First-principles data

1. monoclinic HfO2 (space group P21/c), In on Hf's site next to Ta on Hf's site, charge +1, spin 1/2, about C1 symmetry, nucleus: Hf with 7 O at 2.04 to 2.23 Å, 2.23 Å from the atom with the most spin: DD-PBE0 on HSE06 geometries (remark: the isotropic part lacks core polarization) A<sub>iso</sub>(¹⁷⁷Hf) -14.4 MHz, ¹⁷⁷Hf anisotropic hyperfine parameter b (A∥ = a + 2b) -0.69 MHz